SrMg3Si2 in Pn-3m; DFT (r2SCAN) (remark: doubtful: the gap is so narrow that the bands may be inverted); average electron effective mass 0.18 m0
In2S2Te in I41md; r2SCAN+D3(BJ); average electron effective mass 0.24 m0
BaRaZrSnO6 in F-43m; DFT (LDA); average electron effective mass 0.46 m0
LiAgTaNbO6 in R3; DFT (r2SCAN) (remark: doubtful: two programs disagree under PBEsol); average electron effective mass 1.76 m0
BeCd2Se3 in Cc; TASK; average electron effective mass 0.19 m0
Cs2Na2CdP2 in R-3m; SCAN+rVV10; average electron effective mass 0.30 m0
SrLaNaSSe2 in Cmcm; r2SCAN+D3(BJ)-ATM; average electron effective mass 0.62 m0
MgZn2SSe2 in Cmc21; DFT-PBEsol; average electron effective mass 0.15 m0
LiGaS2 in I-42d; optB88-vdW; average electron effective mass 0.34 m0
InGa2AsP2 in I-4m2; DFT (r2SCAN); average electron effective mass 0.09 m0
CdHg2Zn2Se5 in R3m; hybrid DFT (HSE06); average electron effective mass 0.07 m0
BaMg2H6 in P4/mmm; EV93; average electron effective mass 0.42 m0
SrSiN2 in I-42d; DFT-PBEsol; average electron effective mass 1.03 m0
SrY2O4 in Fd-3m; DFT (LDA); average electron effective mass 0.43 m0
BaCu2HfSe4 in I222; BLYP; average electron effective mass 0.56 m0
CsOsF6 in R-3m; PBEsol+U; average electron effective mass 4.97 m0
Na2Cd2SSe2 in C2/m; DFT (r2SCAN); average electron effective mass 0.21 m0
CsRbInGaO4 in I-4; MGGAC; average electron effective mass 0.39 m0
CaZn2SSe2 in I-4m2; DFT (r2SCAN); average electron effective mass 0.21 m0
InGa2AlSb4 in I-4; TASK; average electron effective mass 0.06 m0
Rb2AgTlI4 in P2/m; r2SCAN+rVV10+SOC; average electron effective mass 0.38 m0
Fr3CsPt2H4 in Amm2; DFT-PBEsol; average electron effective mass 0.38 m0
RbKZn2F6 in Fm-3m; DFT-PBEsol; average electron effective mass 0.43 m0
K2CuIrH6 in P-3m1; hybrid DFT (HSE06); average electron effective mass 0.69 m0